Simulation summary

Task: estimate the PBEsol ΔSCF on r2SCAN+rVV10 geometries result for an O atom (in CHO2; bonded to C, and to Ga of the surface; one of 2 alike) of reacted HCOOH (split into CHO2 (on Ga) and H (on O)) on bare β-Ga2O3(010) (coverage 0.73 per nm²) (remark: its lab check passed, but had no case like this; the surface is metastable, as it has a lower form; other products may be lower).
Answer: O 1s binding energy (referenced to the vacuum level of the adsorbate-free surface, calibrated to one measured line) 538.91 eV and ΔBE(O 1s) vs. the substrate peak 2.48 eV

Q: What does HSE06 ΔSCF on r2SCAN+rVV10 geometries give for a surface O atom (bonded to 2 Al, and to Al of the adsorbate; level with the adsorbate-free surface's top heavy atom) beside the adsorbed product of the step O-AlMeCl* + O3 → O-AlCl(CH2-OOOH)* (earlier: AlMe2Cl monomer binds at O-H and loses Me as CH4) on hydroxylated α-Al2O3(0001), with 15.3 bridging OH per nm² (coverage 0.73 per nm²) (remark: its lab check passed, but had no case like this; the product may have lower forms)?
A: The O 1s binding energy (referenced to the vacuum level of the adsorbate-free surface, calibrated to one measured line) is 533.92 eV and the ΔBE(O 1s) vs. the substrate peak is -0.24 eV.

Task: estimate the PBEsol ΔSCF on r2SCAN+rVV10 geometries result for a surface O atom (bonded to Ga and In, and to Al of the adsorbate; 1.2 Å below the adsorbate-free surface's top heavy atom) beside the adsorbed product of the step O-AlEt2* + H2O → O-AlEt(OH)* + C2H6 (earlier: AlEt3 monomer binds at O-H and loses Et as C2H6) on amorphous InGaZnO4 with 6.9 OH per nm² (coverage 0.86 per nm²) (remark: its lab check passed, but had no case like this; one small patch, and a learned potential made the glass; the surface is metastable, as it has a lower form; the product may have lower forms).
Answer: O 1s binding energy (referenced to the vacuum level of the adsorbate-free surface, calibrated to one measured line) 535.43 eV and ΔBE(O 1s) vs. the substrate peak 0.79 eV

Task: estimate the r2SCAN ΔSCF on r2SCAN+rVV10 geometries result for an O atom (in a molecule with no bond to the surface; bonded to C and Hf) of intact adsorbed Hf(MeCp)2Me(OMe) on TMS-functionalized α-cristobalite SiO2(101) with 2.4 O-TMS and 2.4 OH per nm² (coverage = 0.61/nm2) (remark: its lab check passed, but had no case like this; one of several forms of this termination).
Answer: O 1s binding energy (referenced to the vacuum level of the adsorbate-free surface, calibrated to one measured line) 535.47 eV, ΔBE(O 1s) vs. the substrate peak -1.79 eV, initial-state component of the O 1s binding energy shift with respect to the substrate line -0.95 eV and relaxation contribution to the O 1s chemical shift with respect to the substrate peak -0.84 eV